Task: estimate the r2SCAN result for Ba2Rh5Si4 in Fmmm.
Answer: average interband contribution to Im(ε) in the 800–2500 nm range 24

Q: What does r2SCAN+rVV10 give for C7H6ClN5Zn in P21/c?
A: The distance to the convex hull is 231 meV/atom, the cohesive energy (E_coh) is 4.84 eV per atom and the crystallographic density D_x is 1.86 g cm⁻³.

Q: What does r2SCAN+U give for Cu3Mn2O8 in P-1?
A: The shortest Mn–O distance is 1.65 Å and the shortest Cu–O distance is 1.89 Å.

Q: What does r2SCAN give for Y2Pt3Zn in Fmmm?
A: The (ρλ)_max (worst transport axis) is 21.3 ×10⁻¹⁶ Ω m².

Task: estimate the r2SCAN result for CoSbSe in Pmn21.
Answer: computed band gap with SOC 0.00 eV

Task: estimate the HSE06 result for FrCuGaF6 in Imma.
Answer: computed energy band gap 4.5 eV

Task: estimate the r2SCAN result for Rb2Mo3O10 in C2/c.
Answer: occupation n_4p per Rb atom 6.0, centroid of the occupied Rb 4p PDOS (E_VBM = 0) -7.89 eV, occupation n_4d per Mo atom 3.4, centroid of the occupied Mo 4d PDOS (E_VBM = 0) -3.53 eV, occupation n_2p per O atom 4.7 and centroid of the occupied O 2p PDOS (E_VBM = 0) -1.86 eV

Task: estimate the r2SCAN result for La3SnC in Pm-3m.
Answer: reflectivity (450 nm) 45 %, reflectivity (550 nm) 42 %, reflectivity (633 nm) 41 % and reflectivity (650 nm) 41 %